Calculated properties

crystal  case  theory  remark  segregation energy referenced to the solute's lowest-energy site in bulk Ru (negative values favor segregation) [eV]
N diffusion along the coincidence interface of Ru(0001) with TiN(001)  16:11 supercell match, relative rotation 4.3°, with the strain (3.1% and -0.2%) applied to TiN  RPBE  the same calculation in r2SCAN missed its lab check; an idealized interface  -1.22
Ti diffusion along the Σ7 (0001) twist grain boundary in hcp Ru  -  GGA-PBEsol  the same calculation in r2SCAN missed its lab check  -0.37